DFT results

Nb5W [Cmmm] was studied in r2SCAN, where its C44 equals 19.7 GPa, its C55 equals 14.4 GPa and its C66 equals 66.4 GPa.
Within r2SCAN, BiGdO3 [Cm] is found to have a shear modulus of 28.2 GPa, a Young modulus of 73.3 GPa, a Poisson's ratio σ of 0.30, a density ρ of 7.96 g/cc, a bulk modulus B of 59.6 GPa and a universal anisotropy index A^U of 0.39.
AlMoIr2 [P4/mmm] was studied in r2SCAN, where its average net Bader charge per Ir atom equals -1.61 e, its average net Bader charge per Mo atom equals 0.95 e and its average net Bader charge per Al atom equals 2.26 e.
CeLiKO3 [P2_1/m] was studied in r2SCAN, where its absolute value of eQV_zz/h at the lithium nucleus equals 0.116 MHz, its frequency of the uppermost Li NQR line equals 0.060 MHz, its Vzz(Ce) equals 27.1 ×10²¹ V/m² and its ηQ(Ce) equals 0.02.